DFT results

formula & system & method & remark & result \\
\hline
amorphous TiO$_{2}$ with 4.1×10¹⁴ OH/cm² & reaction O-H* + Ru(tmm)(CO)3 → O-Ru(CO)3(tmm·H)* (Ru(tmm)(CO)3 = tricarbonyl(trimethylenemethane)ruthenium) at a full inhibitor layer of butanethiol (bound by BuSH + OH* → C4H9S* + H2O; 2.7 per nm²), less one molecule per cell,, 1.46 nm² cell, gas at 10 Pa & transition-state theory on rev-vdW-DF2//r2SCAN+rVV10 & not checked against measurements; one patch of a glass that a learned potential made; the product can fall back, so it assumes a further step that takes 1 s; with estimated vibrations & log10 of the net rate per site in s⁻¹, ignoring competing reactions (150 °C) -7.1; log10 of the net rate per site in s⁻¹, ignoring competing reactions (250 °C) -8.3; log10 of the net rate per site in s⁻¹, ignoring competing reactions (350 °C) -9.2 \\
ZrO$_{2}$:(In,Nb) in the polar Pca2₁ phase, on 3.12% and 3.12% of cation sites respectively & stress-free, one quasi-random Zr30InNbO64 cell, uniform polarization reversal with the polar and spacer layers swapping roles & DFT-r2SCAN & not checked against measurements & energy of the reversed state relative to the start, with the dopants left in place -0.3 meV per formula unit; spontaneous polarization (half the charge switched along c) 51.3 μC/cm² \\
free pair of neutral fluorine and nickel atoms & lowest electronic state found, relative to the separate atoms & scalar-relativistic LDA & not checked against measurements & interaction energy (1.5 Å apart) -5.046 eV \\
gaseous Ta(NtBu)Br & name: bromo(tert-butylimido)tantalum & r2SCAN-D4//ωB97X-D3(BJ) & not checked against measurements & anion vertical detachment energy 1.83 eV \\
Pt(111) & - & DFT-PBEsol & - & work function 5.81 eV \\
[VO(OH)(H$_{2}$O)$_{4}$]⁺ = [VO(OH)$_{2}$(H$_{2}$O)$_{2}$] + H$_{2}$O + H⁺ (aqueous) & - & LC-ωPBE-D3(BJ)/SMD//B3LYP-D4 with no outer waters and a literature proton hydration energy & the same calculation in ωB97M-V/SMD missed its lab check; the method's mean absolute error on like measurements is 4.1 log units & pKa at 25 °C 2.8 \\
gas-phase reaction SiH3(NMe2) + H2O → SiH3(OH) + HNMe2 & - & PBE0-D3(BJ) & not checked against measurements; the barrier from the reactants' complex may be much higher & activation enthalpy at 298 K (one step, from separated reactants) 54.5 kJ/mol; activation entropy at 298 K and 1 bar (one step, from separated reactants) -159 J/(mol K) \\
Hf-substituted wurtzite Al$_{0.75}$Sc$_{0.25}$N (cation-site fraction 6.25%) with compensating cation vacancies (cation-site fraction 2.08%) & (0001) film at -1% biaxial strain, one quasi-random Al32Sc12Hf3N48 cell, single domain & DFT-PBEsol & not checked against measurements & piezoelectric constant e33 2.69 C/m²; piezoelectric constant e31 -0.73 C/m²; piezoelectric constant e15 -0.29 C/m²; piezoelectric constant e31,f of a clamped film -2.38 C/m² \\